DFT (r2SCAN) gives amorphous Si54Al46 oxynitride with 45% N (remark: a learned potential made the glass) a total dielectric constant (electronic + ionic) of 8.72.
DFT (r2SCAN) predicts that amorphous Sn55In19Zr18Al8 oxide (remark: a learned potential made the glass) has a total dielectric constant (electronic + ionic) of 15.1.
DFT (r2SCAN) gives amorphous titanium strontium yttrium oxide (Ti0.65Sr0.28Y0.07O1.685) (remark: a learned potential made the glass) a total dielectric constant (electronic + ionic) of 19.2.
DFT (r2SCAN) predicts that amorphous aluminum barium oxide (Al0.53Ba0.47O1.265) (remark: a learned potential made the glass) has a total dielectric constant (electronic + ionic) of 12.0.
DFT (r2SCAN) gives amorphous Si77Y18B5 oxynitride with 43% N (remark: a learned potential made the glass) a total dielectric constant (electronic + ionic) of 7.99.
DFT (r2SCAN) predicts that amorphous tantalum lanthanum scandium oxide (Ta0.7La0.15Sc0.15O2.2) (remark: a learned potential made the glass) has a total dielectric constant (electronic + ionic) of 17.6.
DFT (r2SCAN) gives amorphous Si0.712C0.288:H (34 at.% H, mass density 2.219 g cm⁻³) (remark: a learned potential made the glass) a total dielectric constant (electronic + ionic) of 9.64.
DFT (r2SCAN) predicts that amorphous silicon lanthanum yttrium aluminum oxide (Si0.48La0.21Y0.18Al0.13O1.74) (remark: a learned potential made the glass) has a total dielectric constant (electronic + ionic) of 11.6.
DFT (r2SCAN) predicts that amorphous Hf73Al27 oxynitride with 16% N (remark: a learned potential made the glass) has a total dielectric constant (electronic + ionic) of 18.2.
DFT (r2SCAN) gives amorphous Si31.1B9.3O26.8N32.8 (remark: a learned potential made the glass) a total dielectric constant (electronic + ionic) of 6.01.
DFT (r2SCAN) gives amorphous Si50Al33Sr17 oxide (remark: a learned potential made the glass) a total dielectric constant (electronic + ionic) of 6.97.
DFT (r2SCAN) gives amorphous tin zinc hafnium oxide (Sn0.38Zn0.33Hf0.29O1.67) (remark: a learned potential made the glass) a total dielectric constant (electronic + ionic) of 15.8.
DFT (r2SCAN) predicts that amorphous Te-Ge-In (21 at.% Ge and 15 at.% In, balance Te) (remark: a learned potential made the glass) has a total dielectric constant (electronic + ionic) of 31.0.
DFT (r2SCAN) gives amorphous Al63Zr30Ti7 oxide (remark: a learned potential made the glass) a total dielectric constant (electronic + ionic) of 13.9.
DFT (r2SCAN) predicts that amorphous Te-Ga-Se-Ge (30 at.% Ga, 16 at.% Se and 10 at.% Ge, balance Te) (remark: a learned potential made the glass) has a total dielectric constant (electronic + ionic) of 17.3.
DFT (r2SCAN) predicts that amorphous zirconium lanthanum hafnium oxide (Zr0.66La0.19Hf0.15O1.905) (remark: a learned potential made the glass) has a total dielectric constant (electronic + ionic) of 21.9.